First-principles data

Task: estimate the r²SCAN result for KCuPtS3 (potassium copper platinum sulfide) [C2/m, monoclinic].
Answer: B0 57 GPa

Q: What does LDA against the same mixture relaxed again give for CsCu5AuP2 (cesium copper gold phosphide) [P4/mmm, tetragonal] (compare: mixture)?
A: The formation energy with respect to competing phases (LDA) is 28 meV per atom.